1. yttrium and molybdenum co-doped ZrO₂, antipolar orthorhombic phase (Pbca), at 12.5% and 6.25% of cation sites, respectively, fully relaxed, single Zr₂₆Y₄Mo₂O₆₄ SQS: DFT (PBEsol) (remark: not checked against measurements) minimum pseudocubic lattice parameter 5.053 Å, b_pc (a_pc ≤ b_pc ≤ c_pc) 5.096 Å, longest edge of the pseudocubic cell 5.266 Å
2. ZrO₂ with the monoclinic P21/c structure and dual cation substitution by La (6.25%) and Nb (6.25%), fully relaxed, single Zr₂₈La₂Nb₂O₆₄ SQS: r2SCAN meta-GGA (remark: not checked against measurements) minimum pseudocubic lattice parameter 5.185 Å, b_pc (a_pc ≤ b_pc ≤ c_pc) 5.245 Å, longest edge of the pseudocubic cell 5.369 Å
3. t-Hf₀.₅Zr₀.₅O₂ (P42/nmc), Hf₁₆Zr₁₆O₆₄ SQS supercell, one configuration, matched to the polar phase's (011) plane at 0% biaxial strain, own lowest-energy orientation: r2SCAN meta-GGA (remark: not checked against measurements) minimum pseudocubic lattice parameter 5.068 Å, b_pc (a_pc ≤ b_pc ≤ c_pc) 5.069 Å, longest edge of the pseudocubic cell 5.267 Å
4. antipolar orthorhombic (Pbca) HfO₂ doped with 3.12 cat.% Ti, fully relaxed, single Hf₃₁TiO₆₄ SQS: r2SCAN meta-GGA (remark: not checked against measurements) minimum pseudocubic lattice parameter 4.996 Å, b_pc (a_pc ≤ b_pc ≤ c_pc) 5.055 Å, longest edge of the pseudocubic cell 5.222 Å
5. Y/Ti co-doped ZrO₂ (6.25/3.12 cat.%, antipolar o-phase, Pbca) with 1.56% of its O sites vacant for charge balance, fully relaxed, single Zr₂₉Y₂TiO₆₃ SQS: r2SCAN meta-GGA (remark: not checked against measurements) minimum pseudocubic lattice parameter 5.071 Å, b_pc (a_pc ≤ b_pc ≤ c_pc) 5.100 Å, longest edge of the pseudocubic cell 5.276 Å
6. polar orthorhombic (Pca21) ZrO2 with Ti on 6.25% of the cation sites, clamped to the polar phase's (111) plane at +1% biaxial strain, in its own lowest orientation, one quasi-random Zr30Ti2O64 cell: DFT (PBEsol) (remark: not checked against measurements) minimum pseudocubic lattice parameter 5.046 Å, b_pc (a_pc ≤ b_pc ≤ c_pc) 5.067 Å, longest edge of the pseudocubic cell 5.282 Å
7. monoclinic (P21/c) ZrO2 with Co on 6.25% of the cation sites and compensating vacancies on 3.12% of the O sites, stress-free, one quasi-random Zr30Co2O62 cell: DFT (PBEsol) (remark: not checked against measurements) minimum pseudocubic lattice parameter 5.138 Å, b_pc (a_pc ≤ b_pc ≤ c_pc) 5.185 Å, longest edge of the pseudocubic cell 5.298 Å
8. Gd/Ce co-doped ZrO₂ (12.5/6.25 cat.%, antipolar o-phase, Pbca) with 3.12% of its O sites vacant for charge balance, fully relaxed, single Zr₂₆Gd₄Ce₂O₆₂ SQS: r2SCAN meta-GGA (remark: not checked against measurements; the antipolar phase is strongly distorted) minimum pseudocubic lattice parameter 5.137 Å, b_pc (a_pc ≤ b_pc ≤ c_pc) 5.193 Å, longest edge of the pseudocubic cell 5.277 Å
9. La+Ta co-substituted HfO₂ with the tetragonal P42/nmc structure (cation-site fractions: 6.25% La, 6.25% Ta), Hf₂₈La₂Ta₂O₆₄ SQS supercell, one configuration, matched to the polar phase's (001) plane at -2% biaxial strain, own lowest-energy orientation: DFT-LDA (remark: not checked against measurements; the tetragonal cell is distorted, and is tetragonal only on average) minimum pseudocubic lattice parameter 4.917 Å, b_pc (a_pc ≤ b_pc ≤ c_pc) 5.099 Å, longest edge of the pseudocubic cell 5.214 Å
10. Pbca-HfO₂ (antipolar orthorhombic polymorph), ε_xx = ε_yy = +1% referred to the polar phase's (111) plane, this phase's own lowest-energy orientation: DFT (PBEsol) (remark: not checked against measurements) minimum pseudocubic lattice parameter 5.022 Å, b_pc (a_pc ≤ b_pc ≤ c_pc) 5.063 Å, longest edge of the pseudocubic cell 5.243 Å
11. Sc-doped tetragonal (P42/nmc) Hf₀.₅Zr₀.₅O₂ with Sc on 6.25% of cation sites and compensating vacancies on 1.56% of O sites, Hf₁₅Zr₁₅Sc₂O₆₃ SQS supercell, one configuration, matched to the polar phase's (111) plane at -3% biaxial strain, own lowest-energy orientation: DFT-LDA (remark: not checked against measurements; the tetragonal cell is distorted, and is tetragonal only on average) minimum pseudocubic lattice parameter 5.066 Å, b_pc (a_pc ≤ b_pc ≤ c_pc) 5.072 Å, longest edge of the pseudocubic cell 5.181 Å
12. antipolar Pbca phase of HfO₂ with Lu substituted on 18.8% of the cation sites and 4.69% of the O sites vacant for charge compensation, fully relaxed, single Hf₂₆Lu₆O₆₁ SQS: r2SCAN meta-GGA (remark: not checked against measurements) minimum pseudocubic lattice parameter 5.072 Å, b_pc (a_pc ≤ b_pc ≤ c_pc) 5.120 Å, longest edge of the pseudocubic cell 5.204 Å